| formula | symmetry | system | theory | result | experiment |
|---|---|---|---|---|---|
| Co5N | I4/m | - | r²SCAN | E<sub>f</sub> 0.11 eV atom⁻¹ | - |
| CsRb2K2Br5 | Immm | - | PBEsol, harmonic | softest optical mode frequency at q = 0 in GGA-PBEsol (negative if unstable) 31 1/cm; PBEsol maximum zone-center phonon frequency without the nonanalytic term 127 1/cm; PBEsol-calculated frequency of the lowest-lying cell-doubling phonon (negative for an unstable mode) 14 1/cm; GGA-PBEsol frequency of the leading phonon instability (negative, 0 if absent) 0 1/cm; highest phonon frequency calculated with PBEsol 147 1/cm; mean vibrational frequency calculated with the PBEsol functional 72 1/cm | - |
| orthorhombic VIBr | Pna2<sub>1</sub>, No. 33 | - | r²SCAN | E<sub>f</sub> -0.97 eV atom⁻¹ | - |
| orthorhombic Y<sub>2</sub>Pt<sub>3</sub>Si | Cmce, No. 64 | - | r²SCAN | total magnetic moment per atom 0.00 Bohr magnetons per atom | - |
| tetragonal vanadium difluoride (VF<sub>2</sub>) | I4<sub>1</sub>/amd, No. 141 | - | r2SCAN+U | density 3.20 g/cm^3; ΔE vs. competing phases 122 meV/atom | VF2 (P42/mnm): density = 3.96 g/cm³ (293 K) |
| rhombohedral potassium cyanide (KCN) | R-3m, No. 166 | - | HSE | total magnetic moment per atom 0.00 Bohr magnetons per atom | - |
| rhombohedral TlVF<sub>6</sub> | R-3, No. 148 | - | r²SCAN | volume per atom 14.9 Å³ per atom | - |
| hexagonal YCo<sub>3</sub>Zn<sub>2</sub> | P6/mmm, No. 191 | double counting: fixed, kelvin: 600 | PBEsol+DMFT at 600 K with a fixed double counting, paramagnetic | paramagnetic DMFT band gap 0.0 eV; ratio of the DMFT effective mass to the band mass 2.2; Sommerfeld constant per formula unit calculated within DMFT 73.1 mJ/(mol K²); maximum persistent local moment μ<sub>loc</sub> (one Cartesian component, paramagnetic DMFT) 0.7 μB; largest DMFT instantaneous on-site magnetic moment (z component) 1.52 μB | - |